compound	system	functional	remark	result
hydroxylated wurtzite ZnO(0001) with 5.6 bridging OH per nm², after replacing 0.9 OH per nm² by Br	reaction OH(surface) + HBr(g) → Br(surface) + H2O(g), 1.08 nm² cell	HSE06//r²SCAN+rVV10	not checked against measurements; a rebuilt layer, which a real surface needn't reach; the polar slab has an unscreened field	mean reaction energy (from zero up to this coverage) -1.47 eV
initially bare Ge(100), with buckled dimers (p(2×2)), after adsorbing 0.8 HBr per nm²	reaction HBr(g) → HBr(surface, split or whole), 1.28 nm² cell	r²SCAN+rVV10	this method missed its lab check on metals	mean reaction energy (from zero up to this coverage) -2.14 eV
Si0.5Ge0.5(100)-(2×1), with one H on each dimer atom, after adsorbing 2.4 HF per nm²	reaction HF(g) → HF(surface, split or whole), 1.23 nm² cell	RPBE//r²SCAN+rVV10	r2SCAN+rVV10 missed its lab check on metals; a rebuilt layer, which a real surface needn't reach; one random arrangement of the alloy	mean reaction energy (from zero up to this coverage) -1.01 eV; mean reaction energy (from 1.6 per nm² up to this coverage) -1.40 eV
initially clean Ru(0001) after adsorption of 15.9 Cl atoms per nm²	reaction HCl(g) → Cl(surface) + 1/2 H2(g), 0.76 nm² cell	RPBE//r²SCAN+rVV10	r2SCAN+rVV10 missed its lab check; a rebuilt layer, which a real surface needn't reach	mean reaction energy (from zero up to this coverage) 0.03 eV